First-principles data

1. zinc-blende SiC, vacancy on C's site, defects of charge +2 at 1 × 10²⁰ cm⁻³, no scattering by free electrons or holes: HSE06 (partly with r²SCAN force constants) + T-matrix and Boltzmann transport (remark: the same calculation in r2SCAN missed its lab check on dopants that give free carriers; the defect's scattering is probably a little low; may not be converged in the phonon mesh; from a small supercell, whose images affect the defect strongly; a lower structure may have been missed; this charge state may not be the stable one) 200 K lattice thermal conductivity 338 W m⁻¹ K⁻¹, 400 K lattice thermal conductivity 183 W m⁻¹ K⁻¹, 600 K lattice thermal conductivity 131 W m⁻¹ K⁻¹